Simulation summary

r²SCAN predicts that the (010) surface plane of orthorhombic ZrSc4N5 (Immm) (4.5 Å thick film) has a density of states within about 0.2 eV of the Fermi level of 0.348 states/eV per atom.
HSE06 predicts that a neutral Si vacancy (site 6 of 6) in Sn2Si6C5Ge3 (Pm) (32-atom cell, from the pure elements) (remark: doubtful: it includes the strain energy of another functional's geometry) has a formation energy of 0.57 eV.
r²SCAN gives the (110) surface plane of tetragonal PdFeNb2 (P4/mmm) (6.0 Å thick film) a mean distance to the nearest neighbour of 2.580 Å, a distance between the film's outermost nuclei of 3.988 Å and a shortest distance between two atoms of 2.496 Å.
r²SCAN predicts that tetragonal Pt4Sr2Si3 (I-4m2) has a volume of 19.5 Å³ per atom.